{"formula": "self-trapped holes (a peroxide at charge +2) in amorphous InGaZnO4 (cooled at 270 K/ps)", "case": "on atoms within a few Å of an O site at the top of the valence band, originally bonded to Zn at 1.94 Å, Zn at 1.99 Å, Zn at 2.00 Å, In at 2.22 Å", "xc": "HISS", "remark": "a learned potential made the glass; not checked against measurements, and a related check on crystals missed; one site in one model", "(+2/0) defect level below the bottom of the conduction band [eV]": 1.63, "(+2/0) defect level above the top of the valence band [eV]": 1.88}